Simulation summary

Nb substituting for Mo adjacent to V_S in free-standing monolayer 2H-MoS2 by rev-vdW-DF2 (remark: a lower bound, as the guest's own compounds aren't counted; not checked against measurements) => E_form of the neutral defect, Mo-rich, Nb reference: bcc bulk 1.13 eV, E_form of the neutral defect, S-rich, Nb reference: bcc bulk -0.21 eV
Zr on W's site beside a vacancy of S in free-standing monolayer 2H-WS2 by rev-vdW-DF2 (remark: not checked against measurements) => formation energy when neutral (from hcp Zr, bcc W and α-S) 2.37 eV
C on Se's site in free-standing monolayer PdSe2 (pentagonal) by HSE06 hybrid DFT (remark: a hybrid suits the metal reservoir poorly; not checked against measurements) => formation energy when neutral (from graphite and solid Se) 3.52 eV
interstitial Pt inside the layer in free-standing monolayer 2H-WSe2 by HSE06 hybrid DFT (remark: the same atoms are lower as another defect; a hybrid suits the metal reservoir poorly; not checked against measurements) => formation energy of the neutral defect relative to bulk fcc Pt 4.30 eV
an adatom of H on free-standing monolayer GaSe by r2SCAN+rVV10 (remark: the same atoms are lower as another defect; not checked against measurements) => neutral defect formation energy referenced to H2 gas 1.96 eV
Pt_Mo in free-standing monolayer 2H-MoTe2 by HSE06 hybrid DFT (remark: a hybrid suits the metal reservoir poorly; a lower bound, as the guest's own compounds aren't counted; not checked against measurements) => defect formation energy in the neutral charge state, Mo-rich limit, bulk fcc Pt as the Pt reservoir 1.70 eV, defect formation energy in the neutral charge state, Te-rich limit, bulk fcc Pt as the Pt reservoir 0.70 eV
substitutional Y on the Se site in freestanding 1T-PtSe2 monolayer by HSE06 hybrid DFT (remark: depends on the cell's size; the same atoms are lower as another defect; a hybrid suits the metal reservoir poorly; not checked against measurements) => formation energy when neutral (from hcp Y and solid Se) -0.32 eV
C adsorbed on free-standing monolayer 1T-SnS2 by r2SCAN+rVV10 (remark: the same atoms are lower as another defect; not checked against measurements) => formation energy when neutral (from graphite) 4.46 eV